## MgSe in I-43m
r²SCAN results
arithmetic mean of the Voigt and Reuss shear moduli: 7.87 GPa
modulus of elasticity (Hill average): 22.04 GPa
elastic modulus C11: 39.25 GPa
elastic modulus C12: 35.29 GPa
elastic modulus C44: 17.85 GPa
Poisson's ratio (Voigt–Reuss–Hill average): 0.400

## ordered FeNi5As0.5P0.5 in I4/mmm
PET-OMat-S (machine-learned potential) results
arithmetic mean of the Voigt and Reuss shear moduli: 71.05 GPa
modulus of elasticity (Hill average): 188.6 GPa
maximum phonon frequency at Γ (simulation cell): 381.5 cm⁻¹
formation energy referenced to the P4/mmm phases of FeNi5P and FeNi5As: 9.486 meV per atom
Poisson's ratio (Voigt–Reuss–Hill average): 0.327
longitudinal sound velocity vl (polycrystalline): 5.843 km s⁻¹

## ordered GaP0.75As0.125Sb0.125 in Amm2
GGA-PBEsol results
arithmetic mean of the Voigt and Reuss shear moduli: 47.80 GPa
modulus of elasticity (Hill average): 118.8 GPa
Poisson's ratio (Voigt–Reuss–Hill average): 0.243
Vickers hardness predicted by an empirical model: 7.218 GPa

## Li3AcAsP in C2/m
HSE results
arithmetic mean of the Voigt and Reuss shear moduli: 41.19 GPa
modulus of elasticity (Hill average): 98.51 GPa
formation energy referenced to the P-3m1 phases of Li3AcP2 and Li3AcAs2: 2.493 meV per atom
Poisson's ratio (Voigt–Reuss–Hill average): 0.196
longitudinal sound velocity vl (polycrystalline): 4.667 km s⁻¹
transverse elastic wave velocity in the polycrystal: 2.870 km s⁻¹

## PbSnBeMgAs4 in I-4
GGA-PBEsol results
arithmetic mean of the Voigt and Reuss shear moduli: 26.58 GPa
modulus of elasticity (Hill average): 68.81 GPa
elastic modulus C11: 75.46 GPa
elastic modulus C12: 45.58 GPa
elastic modulus C13: 43.32 GPa
elastic modulus C33: 87.82 GPa

## In2ScYN4 in I-4m2
PET-OMAD-S (machine-learned potential) results
arithmetic mean of the Voigt and Reuss shear moduli: 93.48 GPa
modulus of elasticity (Hill average): 236.3 GPa
elastic modulus C11: 266.7 GPa
elastic modulus C12: 90.35 GPa
elastic modulus C13: 123.0 GPa
elastic modulus C33: 304.2 GPa

## Ga3Cu3S2O4 in P-1
SevenNet-0 (machine-learned potential) results
arithmetic mean of the Voigt and Reuss shear moduli: 26.32 GPa
modulus of elasticity (Hill average): 71.46 GPa
maximum phonon frequency at Γ (simulation cell): 627.7 cm⁻¹
formation energy referenced to the R-3m phases of CuGaO2 and CuGaS2: 66.68 meV per atom
Poisson's ratio (Voigt–Reuss–Hill average): 0.357
longitudinal sound velocity vl (polycrystalline): 4.649 km s⁻¹

## AlScAgLiSe4 in I-4
r²SCAN results
arithmetic mean of the Voigt and Reuss shear moduli: 12.57 GPa
modulus of elasticity (Hill average): 34.41 GPa
elastic modulus C11: 54.83 GPa
elastic modulus C12: 39.10 GPa
elastic modulus C13: 38.03 GPa
elastic modulus C33: 53.25 GPa

## ordered Cd0.2Hg0.2Zn0.6Se in Imm2
SevenNet-l3i5 (machine-learned potential) results
arithmetic mean of the Voigt and Reuss shear moduli: 17.31 GPa
modulus of elasticity (Hill average): 46.57 GPa
Poisson's ratio (Voigt–Reuss–Hill average): 0.345
longitudinal sound velocity vl (polycrystalline): 3.577 km s⁻¹
transverse elastic wave velocity in the polycrystal: 1.739 km s⁻¹
elastic-constant Debye temperature TD: 195.8 K

## IrTiHf2O8 in Cmm2
GGA-PBEsol results
remark: doubtful
arithmetic mean of the Voigt and Reuss shear moduli: 94.12 GPa
modulus of elasticity (Hill average): 249.5 GPa
Poisson's ratio (Voigt–Reuss–Hill average): 0.326
longitudinal sound velocity vl (polycrystalline): 6.455 km s⁻¹
transverse elastic wave velocity in the polycrystal: 3.282 km s⁻¹
elastic-constant Debye temperature TD: 485.4 K

## AuNi2Ta in Fmmm
EAM (force field) results
arithmetic mean of the Voigt and Reuss shear moduli: 27.11 GPa
modulus of elasticity (Hill average): 76.91 GPa
elastic modulus C11: 162.6 GPa
elastic modulus C12: 154.8 GPa
elastic modulus C13: 168.9 GPa
elastic modulus C33: 188.2 GPa

## AuAsTe4 in C2/m
PET-OMat-S (machine-learned potential) results
arithmetic mean of the Voigt and Reuss shear moduli: 20.63 GPa
modulus of elasticity (Hill average): 47.65 GPa
Poisson's ratio (Voigt–Reuss–Hill average): 0.155
longitudinal sound velocity vl (polycrystalline): 2.549 km s⁻¹
transverse elastic wave velocity in the polycrystal: 1.629 km s⁻¹
elastic-constant Debye temperature TD: 175.8 K

## AlCuSeTe in I212121
HSE results
arithmetic mean of the Voigt and Reuss shear moduli: 27.46 GPa
modulus of elasticity (Hill average): 71.08 GPa
Poisson's ratio (Voigt–Reuss–Hill average): 0.294
longitudinal sound velocity vl (polycrystalline): 4.342 km s⁻¹
transverse elastic wave velocity in the polycrystal: 2.344 km s⁻¹
elastic-constant Debye temperature TD: 267.5 K

## InSrN in P4/nmm
PET-MAD-S 1.6 (machine-learned potential) results
arithmetic mean of the Voigt and Reuss shear moduli: 40.67 GPa
modulus of elasticity (Hill average): 100.3 GPa
elastic modulus C11: 103.3 GPa
elastic modulus C12: 38.57 GPa
elastic modulus C13: 32.49 GPa
elastic modulus C33: 157.4 GPa

## ordered InAs0.25P0.125Sb0.625 in Cm
PET-MAD-S 1.6+D3(BJ) (machine-learned potential) results
arithmetic mean of the Voigt and Reuss shear moduli: 21.63 GPa
modulus of elasticity (Hill average): 56.66 GPa
maximum phonon frequency at Γ (simulation cell): 298.4 cm⁻¹
formation energy referenced to the Cm phases of In8P3Sb5 and In8As3Sb5: -0.135 meV per atom
Poisson's ratio (Voigt–Reuss–Hill average): 0.310
Vickers hardness predicted by an empirical model: 3.266 GPa

## Pt4NiAg in P4/mmm
MACE-MPA-0 (machine-learned potential) results
arithmetic mean of the Voigt and Reuss shear moduli: 64.89 GPa
modulus of elasticity (Hill average): 175.6 GPa
elastic modulus C11: 337.6 GPa
elastic modulus C12: 110.2 GPa
elastic modulus C13: 162.6 GPa
elastic modulus C33: 250.1 GPa